SnGeSeTe [P4mm], (110) surface, 5.9 Å film by PBEsol → mean distance to the nearest neighbour 2.645 Å, distance between the film's outermost nuclei 3.060 Å, shortest distance between two atoms 2.584 Å
Cd2SeTe [P3m1], (11-20) surface, 6.7 Å film by r2SCAN → mean distance to the nearest neighbour 2.658 Å, distance between the film's outermost nuclei 5.045 Å, shortest distance between two atoms 2.584 Å
rock-salt ClK(1 1 0), 13.5 Å film by PBE (remark: doubtful) → mean distance to the nearest neighbour 3.114 Å
TiGaCl6 (titanium gallium chloride) [R3], two-dimensional crystal, 2 layers by rVV10 → mean distance to the nearest neighbour 2.419 Å, height between the outermost atoms 8.501 Å, mean spacing of the layers 5.751 Å
intermetallic Co3Pd(1 1 0) [Pmmm], 4.1 Å film by PBEsol → mean distance to the nearest neighbour 2.393 Å, distance between the film's outermost nuclei 2.252 Å, shortest distance between two atoms 2.336 Å
ordered Mg0.5Cd0.5I2 [C2/m], two-dimensional crystal, 2 layers by PBE+D3(BJ) → mean distance to the nearest neighbour 2.938 Å, height between the outermost atoms 10.30 Å, mean spacing of the layers 6.857 Å
beta-Si2Sr(1 1 0), 4.7 Å film by r2SCAN → mean distance to the nearest neighbour 2.609 Å, distance between the film's outermost nuclei 3.383 Å, shortest distance between two atoms 2.295 Å
HfSi (hafnium silicide), film, in (100) orientation,, about 14 Å thick, with Zr for the outermost Hf by PBEsol → mean distance to the nearest neighbour 2.550 Å, height between the outermost atoms 12.21 Å, distance from a replaced site to the nearest atom of the rest of the film 2.606 Å